Simulation summary

hexagonal CaPd5 (space group P6/mmm), neutral palladium vacancy defect (Vac(Pd)) | r2SCAN with the RPA's correction | RPA-corrected palladium vacancy formation energy 1.22 eV
hexagonal TaPd3 (space group P63/mmc), neutral palladium vacancy defect (Vac(Pd)) | r2SCAN with the RPA's correction | RPA-corrected palladium vacancy formation energy 2.60 eV
tetragonal NbPd2 (space group I4/mmm), neutral palladium vacancy defect (Vac(Pd)) | r2SCAN with the RPA's correction | RPA-corrected palladium vacancy formation energy 2.58 eV
B2 PdBe (space group Pm-3m), neutral palladium vacancy defect (Vac(Pd)) | r2SCAN with the RPA's correction | RPA-corrected palladium vacancy formation energy 2.21 eV